Calculated properties

Compound & Space group & Functional & Result \\
\hline
C$_{14}$H$_{12}$O$_5$ & P$\bar{1}$, triclinic & r2SCAN+rVV10 & elastic constant C$_{45}$ 4.5 GPa; elastic constant C$_{46}$ 2.2 GPa; elastic constant C$_{56}$ 0.2 GPa \\
Sc$_3$HfZn$_2$ & P4/mmm, tetragonal & r2SCAN & PDOS(E$_F$) of scandium 3d orbitals per eV per atom of Sc 0.95; PDOS(E$_F$) of hafnium 5d orbitals per eV per atom of Hf 1.18; PDOS(E$_F$) of zinc 3d orbitals per eV per atom of Zn 0.014 \\